1. AgAlTeSe (I212121): r2SCAN+rVV10 ΔH$_{f}$ -0.5 eV per atom